GaB2As3 (#119); HSE; calculated minimum direct band gap: 1.215 eV